Calculated properties

formula  symmetry  case  theory  remark  result
gas-phase reaction Y(nPr)3 → YH(nPr)2 + propene  -  -  r²SCAN-D4//PBE0-D3(BJ)  not checked against measurements  298 K reaction enthalpy 110.1 kJ mol⁻¹
gas-phase dissociative ionization e⁻ + SiH2(PMe3) → SiH(PMe3) + H⁺ + 2 e⁻  -  -  PBE0-D3(BJ)//ωB97X-D3(BJ)  not checked against measurements  thermochemical threshold Eth(0 K) 16.73 eV
SnO2 (P42/mnm) with Nb on 4.17% of the Sn sites (1.1×10²¹ cm⁻³)  -  periodic array of neutral dopants, at the undoped r2SCAN lattice, no spin-orbit coupling  LAK on r²SCAN geometries  not checked against measurements; dopant states pin the Fermi level, so the carrier count is an estimate  Fermi energy EF above the conduction-band minimum (CBM) 0.317 eV
Ru_5/NH-TiN(111) (full NH layer on the next N sites)  -  unreacted with the surface  r²SCAN+rVV10  this method missed its lab check; a much lower form may have been missed; rests on an intact structure that is metastable against reacting with the surface; an idealized termination  energy of the heaped or upright form less the flat-lying form -4.00 eV
substitutional Sn at a top-layer Al site of the Al-terminated θ-CuAl₂(001) surface  -  -  rev-vdW-DF2  -  z(Sn) − z(top atoms of clean surface) 0.71 angstrom; Δr(Sn) relative to the lattice site 0.78 angstrom; shortest Sn–Cu distance 2.76 angstrom; shortest Sn–Al distance 2.94 angstrom; QTAIM charge of Sn -0.04 e; largest host-lattice atomic displacement u_max 0.14 angstrom
reaction of H₃O⁺(aq) with the GeS₂ model cluster GeH₂(OH)-SGeH₃ that hydrolyzes the Ge–S bond  -  3 further explicit waters, etchant at 1 mol/L, direct path with no adduct  r²SCAN-D4/SMD//B3LYP-D4  this method missed its lab check; the change with temperature is unreliable; probably too high, as the hydronium must stay beside the bond  lg(k/s⁻¹) per bond from Eyring theory at 80 °C and c(etchant) = 1 mol/L -2.1; lg(k/s⁻¹) per bond from Eyring theory at 160 °C and c(etchant) = 1 mol/L -1.1
ruthenium metal (Ru)  P6₃/mmc  freestanding 0.7 nm thick membrane with (101̄0) surface orientation, made, 6 atomic layers, both faces Ru-terminated and cut 0.78 Å above the next layer, with 8.7 O atoms/nm² adsorbed in an ordered layer on the top face, 300 K, current along [0001]  RPBE on rescaled r²SCAN geometries  not checked against measurements; functionals differ widely on its moments  width-normalized ballistic conductance 6.61 G₀/nm; ballistic conductance per unit cross-sectional area 0.720 ×10¹⁵ S/m²; (G_bal/A)/(G_bal/A)_bulk 0.437; σ/σ_bulk (same constant τ) 0.144; percentage of ballistic conductance carried by majority-spin electrons 57 %; fraction of the adsorbate-free film's ballistic conductance along the same lattice direction 0.541
the gas-phase dissociative electron attachment e⁻ + SiF3O → SiOF2 + F⁻  -  -  ωB97M-V//ωB97X-D3(BJ)  not checked against measurements  thermochemical threshold Eth(0 K) 0.86 eV
bare C54-TiSi2(001)  -  intact adsorbed Si2Cl6, coverage 0.64 per nm²  r²SCAN on r²SCAN+rVV10 geometries  the thin slab distorts; the surface is metastable, as it has a lower form; partly dissociated, with a bond stretched by over 18%; at best metastable, as a reacted form is lower; a bond of the surface opens  work function Φ of the adsorbate/substrate system 4.48 eV
cubic indium sesquioxide  -  O vacancy (V_O), net spin 0 μB at charge +2 and 1 μB at charge +1  r2SCAN meta-GGA  one charge would lose its carrier to a band; from an extrapolated curve; such values missed their lab check  relaxation energy in charge state +1, from the equilibrium geometry of charge state +2 0.31 eV; HR factor, q = +1, starting at the q = +2 geometry 9.9
O vacancy with added H near the amorphous Al₂O₃/amorphous InGaZnO₄ interface  -  5.1 Å into the amorphous Al2O3 from interface 2  HSE06 hybrid DFT  one site in one model; includes a wider rearrangement of the stack; a lower structure may be missing; the passivant doesn't stay bonded at the defect; its depth differs with its charge; not checked against measurements  reaction energy of passivation with H₂ as the atomic reservoir, EF at midgap of amorphous InGaZnO₄ (negative if exothermic) -1.63 eV
amorphous InGaZnO4 (cooled at 270 K/ps)  -  metal with the most spin at interstitial H (charge 0; with a neutral H atom or a hole on O)  HSE06 on r²SCAN geometries  a learned potential made the glass; the isotropic part lacks core polarization; such forms are almost never the stable ones; some sites aren't minima in HSE06; most sites ionize in HSE06  isotropic ⁶⁷Zn hyperfine coupling (mean over 8 sites where that is Zn) -34.0 MHz; isotropic ⁶⁷Zn hyperfine coupling (lowest of 8 sites where that is Zn) -69.0 MHz; isotropic ⁶⁷Zn hyperfine coupling (highest of 8 sites where that is Zn) 0.0 MHz; scatter (1σ) of the isotropic ⁶⁷Zn hyperfine coupling (over 8 sites where that is Zn) 26 MHz
the second transition state in the aqueous oxidation of the Si-Si bond of Si(OH)F2-SiH3 (a cluster model of silicon) by H2O2  -  3 further explicit waters, etchant at 1 mol/L, multistep oxidation; at this point: Si-O forms, Si-Si breaks, O-O breaks and H transfer  B3LYP-D4/C-PCM  -  distance between the central Si and the leaving Si 2.442 angstrom; imaginary frequency (absolute value) 354 cm^-1
metallic rhodium (Rh)  Fm3̄m  freestanding 0.67 nm thick membrane with (110) surface orientation, made, 5 atomic layers, with 9.8 O atoms/nm² adsorbed in an ordered layer on the top face, 300 K, current along [001]  r2SCAN meta-GGA  not checked against measurements; magnetic here, unlike the bulk, perhaps spuriously; functionals differ widely on its moments  ballistic Landauer conductance per unit width at μ − EF = -0.2 eV 7.52 G₀/nm; ballistic Landauer conductance per unit width at μ − EF = -0.1 eV 7.49 G₀/nm; ballistic Landauer conductance per unit width at μ − EF = +0.1 eV 8.45 G₀/nm; ballistic Landauer conductance per unit width at μ − EF = +0.2 eV 8.90 G₀/nm
gas-phase dissociation Hf(iPr)(OMe)3 → Hf(iPr)(OMe)2 + OCH3  -  -  PBE0-D3(BJ)//ωB97X-D3(BJ)  not checked against measurements  bond strength (BDE, 0 K) 5.18 eV
intermetallic Mg₂Ga₅  I4/mmm  r2SCAN structure  HSE06 hybrid DFT  -  average carrier speed at the Fermi level 10.5 ×10⁵ m/s
SiO₂ on unstrained Si₀.₇₅Ge₀.₂₅(001)  -  Si atom (bonded to 4 O at 1.61 to 1.63 Å; 5.7 Å into the amorphous SiO2 from the interface) in a stack  PBEsol ΔSCF on HSE06 geometries  atoms' shifts narrowly missed their lab check; one small model of the interface; the alloy is an ordered stand-in; the frozen core made Si's shifts 12% too large in test molecules; includes this model's interface dipole  ΔBE(Si 2p) vs. the Si₀.₇₅Ge₀.₂₅ interior mean 4.11 eV; ΔEB(Si 2p, initial state) relative to the Si₀.₇₅Ge₀.₂₅ interior mean 1.67 eV; final-state part of the Si 2p CLS (vs. Si₀.₇₅Ge₀.₂₅ interior mean) 2.44 eV
CHCCCHCHC* dissociation into CCHCHC* and CHC* on Ir(211)  -  -  RPBE//rev-vdW-DF2  not checked against measurements  energy of reaction with all species adsorbed separately -0.37 eV
a-Al₂O₃ with an OH site density of 7.2 sites/nm²  -  reaction O-H* + MoO2Br2 → O-MoO2Br* + HBr at a full inhibitor layer of (dimethylamino)trimethylsilane (bound by SiMe3(NMe2) + H* → SiC3H9* + C2H7N; 2.7 per nm²), less one molecule per cell,, 1.11 nm² cell  r²SCAN+rVV10  one patch of a glass that a learned potential made; the slab has a lower form  Bader net atomic charge of the reacting O at the saddle point -1.25 e; Bader net atomic charge of the reacting H at the saddle point 0.47 e; Bader net atomic charge of the reacting Mo at the saddle point 2.51 e; Bader net atomic charge of the reacting Br at the saddle point -0.57 e
zinc-blende Ge₀.₅Si₀.₅  F4̄3m  ordered model  HSE06 hybrid DFT  -  direction-independent on-site spring constant k of germanium 13.1 eV/Å²
dissociative electron ionisation of an isolated GeHFCl molecule giving neutral GeHCl, F⁺ and 2 outgoing electrons  -  -  r²SCAN-D4//ωB97X-D3(BJ)  not checked against measurements  thermochemical threshold Eth(0 K) 21.54 eV
Kr–Ir pair (neutral atoms, isolated)  -  lowest electronic state found  scalar-relativistic r²SCAN  -  highest occupied molecular orbital energy at a separation of 1.4 Å -4.78 eV; highest occupied molecular orbital energy at a separation of 1.5 Å -4.76 eV; highest occupied molecular orbital energy at a separation of 1.6 Å -4.78 eV; highest occupied molecular orbital energy at a separation of 1.8 Å -4.98 eV; highest occupied molecular orbital energy at a separation of 2 Å -4.92 eV; highest occupied molecular orbital energy at a separation of 2.2 Å -4.65 eV
bare Co(0001)  -  reaction SiMe3(NMe2) → C5H14NSi* + H* (by C-H scission; SiMe3(NMe2) = (dimethylamino)trimethylsilane), 0.84 nm² cell  optB88-vdW//r²SCAN+rVV10  r2SCAN+rVV10 missed its lab check on barriers  barrier height measured from the adsorbed state 0.62 eV; transition-state energy relative to the separated reactants -0.35 eV
gas-phase formation of Mo(NH₂NH)F₅ and HF from MoF₆ and N₂H₄ by protonolysis  -  -  ωB97X-D3(BJ)  -  length of the reacting Mo–F bond in the first reactant 1.82 angstrom; MBO of the reacting Mo–F bond in reactant 1 0.97; Hirshfeld charge of Mo in the first reactant 1.15 e; reacting H-N bond distance in reactant 2 1.02 angstrom; H–N Mayer bond order in the second reactant (reacting bond) 0.99
polar o-phase (Pca21) HfO₂ (110) film with 8 layers of metal ions and vacuum on both sides  -  polar axis c, with 3 HCl taken up on each face per 36 Å² cell  one-shot HSE06 on r²SCAN+rVV10 orbitals and geometries  not checked against measurements; some molecules are loosely bound and turn easily; sensitive to the arrangement of H  change in ionization potential relative to the bare film (from the bulk VBM, averaged over both surfaces) 2.38 eV
substitutional F at the Si site 0.7 Å below the Si/Ti-terminated TiSi(210) surface  -  axes b < c < a, F relaxes off the site  RPBE on rescaled rev-vdW-DF2 geometries  the same calculation in rev-vdW-DF2 missed its lab check on pure metals  substitution energy ΔE_sub (F source: HF gas minus 0.5 H₂, Si sink: solid Si) 0.73 eV; solute segregation energy (zero at the corresponding site 5.0 Å deep, negative where this site is more stable) -1.04 eV
gallium(III) arsenide (GaAs)  -  -  PBEsol (partly with r²SCAN force constants) + Boltzmann transport (3- and 4-phonon scattering)  only informally compared with measurements  κL (300 K, isotopically pure) 36.7 W m-1 K-1
NiAl  Pm-3m  (5 4 -1) surface, unreconstructed, vicinal to (110)  r²SCAN+rVV10 on rescaled PBEsol geometries  not checked against measurements  work function φ 4.72 eV
4H-SiC(0001), with one H on each top Si atom, after replacing 9.2 H per nm² by F  -  0.98 nm² cell  r²SCAN+rVV10  a rebuilt layer, which a real surface needn't reach; on the hexagonally stacked one of this polytype's two terraces  pre-modification mean Bader charge of surface Si that becomes bonded to 1 added F 2.87 e; mean Bader charge of surface Si bonded to 1 added F, after modification 3.04 e; mean Si–C back-bond length before modification, for back bonds that stay intact, surface Si bonded to 1 of the added F 1.879 angstrom; mean bond distance from surface Si carrying 1 added F to its back-bonded C neighbours, intact bonds, after modification 1.870 angstrom
rhodium monosilicide (RhSi)  P2₁3  isolated [100] nanowire with a diameter of 0.46 nm, made, 6 atoms per repeat, as Rh3Si3  r2SCAN meta-GGA  partly reconstructed from the ideal cut  density of states at the Fermi level 0.493 states/(eV atom)
reaction Mo(CH2CHCH2)Cp(CO)2* → MoCp(CO)2* + CH2CHCH2* on Mo(110) precovered with 4.6 H per nm²  -  1.75 nm² cell  harmonic transition-state theory on rev-vdW-DF2  this method missed its lab check on clean surfaces' barriers; a bond is so stretched that an adsorbate may be little more than its pieces; an adsorbed state may be short-lived; only an estimate, as no saddle converged; may be too fast, as any rise to the separated fragments isn't counted  log10 of the forward rate constant in s⁻¹ at 200 °C 11.1; log10 of the forward rate constant in s⁻¹ at 300 °C 11.3; log10 of the forward rate constant in s⁻¹ at 400 °C 11.5
a-In-Ga-O (cation ratio In:Ga = 2:1)  -  O atom (bonded to 4 In; to 3 In without the defect; 3.86 Å from the defect) at an O vacancy (charge 0; the missing O was bonded to 1 In and 2 Ga; nearest metals Ga at 2.0 Å, In at 2.1 Å, Ga at 2.3 Å, In at 2.4 Å and In at 3.2 Å)  r2SCAN meta-GGA  such values missed their lab check; a learned potential made the glass; the sign means little, as η is near 1  ¹⁷O QCC (C_Q) 1.54 MHz; electric field gradient asymmetry parameter 0.98